Simulation summary

rhombohedral Ba2MgB6O12 (R-3), at 4.5 GPa | GGA-PBE | hole mass (harmonic mean over directions) 2.658 m_e